Calculated properties

MgScPtCu [F-43m]
functional: PBEsol
bulk modulus K: 116 GPa

Sn<sub>2</sub>S<sub>5</sub> [C2/m]
functional: HSE06
softest optical mode frequency at q = 0 (negative if unstable): -354.9 cm⁻¹